Sc2Be15Si2 [R-3m] was studied in r2SCAN meta-GGA, where its net magnetization equals 0.00 μB per atom. Within r²SCAN+rVV10, alpha-Sn is found to have a net magnetization of 0.00 μB per atom.